The neutral Y vacancy in TaYN₂O (#26) (40-atom cell, μ_i = μ_i(pure element)) was studied in r²SCAN, where its energy of formation equals 10.03 eV.
Within PBEsol, neutral interstitial N in CrTi₂CN₂ (#71) (30-atom cell, μ_i = μ_i(pure element)) is found to have an energy of formation of 3.17 eV.
Within PET-MAD-S 1.6 (machine-learned potential), a neutral Rh antisite on the Al site in Al₂PtRh (#65) (32-atom cell, μ_i = μ_i(pure element)) is found to have an energy of formation of 1.48 eV.
Within MACE-MPA-0+D3(BJ) (machine-learned potential), a neutral Ga vacancy (site 5 of 8) in Ga8Te3Se3S2 (Cm) (32-atom cell, from the pure elements) is found to have an energy of formation of 1.78 eV.
Within PET-MAD-S 1.6+D3(BJ) (machine-learned potential), the neutral Te vacancy in Zn₂CdS₂Te (#156) (24-atom cell, μ_i = μ_i(pure element)) is found to have an energy of formation of 3.39 eV.
Neutral interstitial N in CuAgRhY₃Mg₃ (#143) (27-atom cell, μ_i = μ_i(pure element)) was studied in PBEsol, where its energy of formation equals -1.94 eV.
Within PBEsol, the neutral Cr vacancy in TaCr₃Ag₂S₈ (#166) (28-atom cell, μ_i = μ_i(pure element)) is found to have an energy of formation of 3.03 eV.
The neutral Se vacancy (site 8 of 8) in ordered Hf₀.₅Zr₀.₂₅Ti₀.₂₅Se₂ (#1) (24-atom cell, μ_i = μ_i(pure element)) was studied in rVV10 (remark: doubtful: it relaxed to a cell whose proportions differ from the given one's by over 8%), where its energy of formation equals 3.24 eV.
A neutral Sb-on-P antisite (site 1 of 2) in In6P2As3Sb (C2) (36-atom cell, from the pure elements) was studied in r²SCAN, where its energy of formation equals 0.41 eV.
A neutral Zn vacancy in BaZnAl3 (I4mm) (45-atom cell, from the pure elements) was studied in r²SCAN+SOC, where its energy of formation equals 1.49 eV.
Within HSE06, a neutral N-on-Br antisite in Li5NBr2 (Immm) (40-atom cell, from the pure elements) (remark: doubtful: it includes the strain energy of another functional's geometry) is found to have an energy of formation of 6.37 eV.
The neutral W vacancy in WTaSi (#62) (24-atom cell, μ_i = μ_i(pure element)) was studied in LDA (remark: doubtful: it includes the strain energy of another functional's geometry), where its energy of formation equals 1.35 eV.